Computed values

When monoclinic (P21/c) Hf0.25Zr0.75O2 with uncompensated vacancies on 1.56% of the O sites (stress-free, one quasi-random Zr24Hf8O63 cell) is calculated with HSE06 on r2SCAN+rVV10 geometries (remark: not checked against measurements), the calculated bandgap energy (counting any defect levels) is 2.26 eV.
When PO* + * → O* + P* on Al-terminated Al3Ta(110), with * a surface site is calculated with optB88-vdW//rev-vdW-DF2 (remark: the same calculation in rev-vdW-DF2 missed its lab check; the saddle is mainly another motion than the bond's breaking), the transition-state energy relative to the adsorbed reactant is 0.19 eV.
We ran transition-state theory on rev-vdW-DF2//r2SCAN+rVV10 on the reaction MoOCl3* + H2 → MoHCl3(OH)* on amorphous SiO2 (4.1 OH per nm²) that has undergone O-H* + MoOCl4 → O-MoOCl3* + HCl (1.45 nm² slab cell, gas phase at 10 Pa) (remark: not checked against measurements; one patch of a glass that a learned potential made; the slab has a lower form; with estimated vibrations) and found that its log k (base 10, k in s⁻¹) for the surface reaction from the adsorbed state at 250 °C is -11.2.
When an Cu(111) substrate with a pseudomorphic Pd coating is calculated with PBEsol (remark: the same calculation in r2SCAN+rVV10 missed its lab check on wetting), the energy per atom to add ML 1, referenced to strain-free bulk metal (negative if wetting) is -0.04 eV, the ΔE per atom for adding monolayer 2 from unstrained bulk metal is 0.39 eV, the ΔE per atom for adding monolayer 3 from unstrained bulk metal is 0.25 eV, the first-monolayer wetting energy per unit area relative to the bulk metal (negative = wetting) is -0.10 J m⁻², the binding energy per atom of the first monolayer relative to free atoms (positive = bound) is 4.48 eV and the subsurface burial energy of the first monolayer, per atom (negative if burial is favored) is 0.12 eV.
We ran ωB97M-V/SMD//B3LYP-D4 on the first transition state in the aqueous cleavage of the Si-O bond of Si(OH)3-OTi(OH)3 (a cluster model of a silicate of Ti) by water (helped by H3PO4) (3 further explicit waters, etchant at 1 mol/L, associative path; at this point: Si-O forms) and found that its bond order (Wiberg) of the Si–O linkage to the departing fragment is 0.65, its IAO net charge q(Si) of the central atom is 1.89 e, its IAO charge on the leaving O is -0.85 e and its Wiberg bond index of the forming Si–O bond is 0.20.
We ran RPBE//r2SCAN+rVV10 on the removal of one surface atom as Al(g) on N-covered Al(110) at a coverage of 8.9 N atoms/nm², starting from the clean surface (0.90 nm^2 surface supercell) (remark: not checked against measurements; a rebuilt layer, which a real surface needn't reach; an upper bound) and found that its lowest removal energy found among the sites, with any ligands supplied by the surface is 3.36 eV.
When the aqueous cleavage of the Si-F bond of Si(OSiH3)2(OH)-F (a cluster model of fluorinated SiO2) by water (in neat water with 3 additional explicit waters, associative route) is calculated with ωB97M-V/SMD//B3LYP-D4 (remark: this method missed its lab check), the electronic energy of the post-reaction complex with respect to the separated reactants is -18.0 kJ/mol.
When MoSi2 (I4/mmm) (C11b structure, in uniaxial strain normal to (110), lateral lattice held) is calculated with r2SCAN, the stiffness of the softest long-wavelength acoustic mode at a tensile strain of 6% is 128.6 GPa and the stiffness of the softest long-wavelength acoustic mode at a tensile strain of 9% is 114.6 GPa.